First-principles data

Formula & Symmetry & Method & Result \\
\hline
tetragonal Pd$_5$PaLi$_2$ & I4/mmm & r2SCAN meta-GGA & Pa 6d partial density of states at the Fermi level per eV per Pa atom 0.63; Pa 5f partial density of states at the Fermi level per eV per Pa atom 0.83; Pd 4d partial density of states at the Fermi level per eV per Pd atom 0.14 \\
pentahydrite (MgSO$_4$·5H$_2$O) & - & GW (G₀W₀@r2SCAN) & calculated bandgap energy 9.41 eV \\
triclinic Al$_2$Co$_3$Si$_3$ & P$\bar{1}$ & HSE06 hybrid DFT & calculated bandgap energy 0.00 eV \\
C3H10ClN3S & P-1 & r2SCAN+rVV10 & energy separation between the two highest valence bands 0.06 eV \\